Computed values

With PBEsol at r2SCAN's lattice, we obtain for the Ge_Y-N_O complex in cubic yttrium sesquioxide in Ia-3, #206 (charge -2, C1 symmetry, local vibrational mode: the only one, mainly a stretch of Ge-N) (remark: its lab check passed, but had no case like this) a harmonic frequency of 665 cm^-1.

Calculations on an O atom (bonded to 2 In and 1 Ga; 1.96 Å from the defect) at interstitial H (charge +1; as a hydroxyl; nearest metals Ga at 2.4 Å, Ga at 2.5 Å, In at 2.7 Å, Ga at 2.9 Å and Ga at 3.0 Å) in a-InGaZnO (In:Ga:Zn = 2:3:1) with r2SCAN (remark: such values missed their lab check; a learned potential made the glass) yield a ¹⁷O quadrupole coupling constant (C_Q) of 4.46 MHz and a quadrupolar asymmetry parameter η_Q of 0.47.

With rev-vdW-DF2, we obtain for an ordered monolayer of the phosphonic acid C4H11O3P (R-PO(OH)2 → RPO3H* + ½ H2, R = butyl) on bare CoSi2(111), ending in a Si-Co-Si trilayer (remark: this kind of calculation missed its lab check; at one density or more, a packing that reacted further is lower, so the layer may not last; at one density or more, a proton has passed between the heads, so the equation gives their average form; at one density or more, includes a rearrangement of the surface) a grafting density σ with the lower energy per molecule (tested at 3.28 and 4.1) of 4.10 molecules/nm².

With r2SCAN on HSE06 geometries, we obtain for the Ge_Zr-Hf_Zr complex in monoclinic zirconium(IV) oxide (charge +1, spin 1/2, about C1 symmetry, nucleus: Hf with 7 O at 2.02 to 2.26 Å, part of the defect, 2.13 Å from the atom with the most spin) a net spin within the atom's Voronoi cell of -0.013 electrons.

Calculations on a Cl atom (in Cl3Ti; bonded to Ti) of the adsorbed product of the step TiCl4 → TiCl3* + Cl* on pristine aluminum (111) substrate (coverage 0.91 per nm²) with RPBE ΔSCF on r2SCAN+rVV10 geometries (remark: its lab check passed, but had no case like this; the product may have lower forms) yield a Cl 2p3/2 BE (vs. E_F, one-point calibration to experiment) of 198.39 eV.

Calculations on Au on Si's site next to S on Si's site in diamond cubic Si in Fd-3m (charge 0, spin 1/2, about Cs symmetry, nucleus: Si with 4 Si at 2.35 to 2.36 Å, 5.86 Å from the atom with the most spin, mean of 2 alike) with DD-PBE0 on HSE06 geometries yield a net spin within the atom's Voronoi cell of 0.015 electrons.

With DD-PBE0 on HSE06 geometries, we obtain for the F_O-Ge_Al complex in sapphire (aluminum(III) oxide) (charge -1, spin 1/2, about C1 symmetry, nucleus: O with 4 Al at 1.88 to 1.96 Å, 2.91 Å from the atom with the most spin) (remark: this charge is never the stable one) a ¹⁷O isotropic hyperfine coupling constant of -54.6 MHz, an anisotropic part b of the ¹⁷O hyperfine interaction (A∥ = a_iso + 2b) of -5.41 MHz, a ¹⁷O nuclear quadrupole coupling e²Qq/h of 2.67 MHz and a net spin within the atom's Voronoi cell of 0.054 electrons.

Calculations on Tc_Mg in magnesium monoxide in Fm-3m, #225 (charge 0, spin 1/2, about D4h symmetry) with PBEsol on HSE06 geometries yield a spin population summed over all Mg atoms of 0.02 electrons, a spin population summed over all O atoms of 0.19 electrons and a spin population summed over all Tc atoms of 0.79 electrons.

Calculations on Al(C2H5)3* ⟶ Al(C2H5)2* + C2H5* on Al/Sc-terminated Al3Sc(111) with an Cl areal density of 6.9 atoms per nm² (1.16 nm² cell) with RPBE//rev-vdW-DF2 (remark: the layer rearranges into a higher form than its reference, and a lower one may exist; the reactant is unbound in this method, so this means little) yield a transition-state energy relative to the adsorbed reactant of 1.50 eV.

With r2SCAN, we obtain for an N vacancy near the interface of HfO2 on GaN(0001) (1.5 Å into the GaN from interface 1, the Ga face, (0001), of GaN against HfO2, at a site bonded to 4 Ga, Fermi level at the VBM of GaN, against N2 molecules) (remark: one site in one model; the defect moves or rebonds away from this site; includes a wider rearrangement of the stack; not converged with the cell's size; not checked against measurements) a formation energy of the +3 charge state of -2.25 eV.

With ωB97M-V/SMD//B3LYP-D4, we obtain for the second intermediate in the aqueous cleavage of the Si-Si bond of Si(OH)-Si at a corner of a ten-atom cage cut from silicon and capped with H, as on a (111) face (a cluster model of silicon) by F⁻ with NH4⁺ (3 further explicit waters, etchant at 1 mol/L, its parts already together, associative path; at this point: with the bond broken and a new group on the center) a WBI of the Si–Si bond to the leaving group of 0.35, an IAO charge on the central Si atom of 1.00 e, a leaving-silicon IAO charge of -0.19 e and a bond order (Wiberg) of the new Si–F linkage of 0.48.

Calculations on an O vacancy near the interface of amorphous Al2O3 on monolayer MoS2 (6.3 Å into the amorphous Al2O3 from interface 2, at a site bonded to 3 Al, Fermi level at the VBM of monolayer MoS2, against O2 molecules) with r2SCAN+rVV10 (remark: one site in one model; includes a wider rearrangement of the stack; not converged with the cell's size; not checked against measurements) yield a formation energy of the 0 charge state of 5.85 eV.

Calculations on an O atom (bonded to 2 Ga and 1 Zn; 2.88 Å from the defect) at an O vacancy (charge 0; the missing O was bonded to 1 Ga and 3 Zn; nearest metals Ga at 1.6 Å, Zn at 1.7 Å, Zn at 2.6 Å, Zn at 2.8 Å and Ga at 3.2 Å) in amorphous Ga-Zn-O with Ga:Zn = 1:5 with LAK on r2SCAN geometries (remark: such values missed their lab check; a learned potential made the glass) yield a ¹⁷O quadrupole coupling constant (C_Q) of 5.30 MHz.

Calculations on Zr_Hf in polar orthorhombic hafnium(IV) oxide in Pca2_1, #29 (charge -1, spin 1/2, about C1 symmetry, nucleus: O with 3 Hf at 2.03 to 2.16 Å, 3.54 Å from the atom with the most spin) with HSE06 (remark: the electron may be partly the host's own) yield a smallest-magnitude principal value of the ¹⁷O hyperfine tensor of -17.9 MHz, a ¹⁷O principal hyperfine coupling constant (middle by magnitude) of -18.0 MHz, a ¹⁷O principal hyperfine coupling constant (largest in magnitude) of -29.3 MHz and a core contribution to the ¹⁷O Fermi contact term of 2.61 MHz.

With r2SCAN, we obtain for an O atom (bonded to 1 In and 3 Zn; 3.11 Å from the defect) at an O vacancy (charge 0; the missing O was bonded to 2 In and 1 Zn; nearest metals In at 1.2 Å, In at 2.1 Å, Zn at 2.2 Å, Zn at 3.1 Å and In at 3.4 Å) in amorphous In-Zn-O with In:Zn = 5:1 (remark: not checked against measurements; a learned potential made the glass; with the core hole its sign may differ) an initial-state ΔBE(O 1s) vs. the O mean in the defect-free film of 0.45 eV and an initial-state O 1s core-level binding energy shift relative to the same atom in the defect-free structure of 0.17 eV.

With r2SCAN, we obtain for Li diffusion via vacancies in zirconium disilicide in Cmcm, #63 (on Si's site, paired with a vacancy of Si, axes c < a < b) a net Bader charge of the Li atom in the transition state of 0.81 e, a μ(Li) at the transition state of 0 Bohr magnetons, a transition-state relaxation volume of 0.1 Å^3, a d_min(Li-Si) at the TS of 2.42 Å and a d_min(Li-Zr) at the TS of 2.73 Å.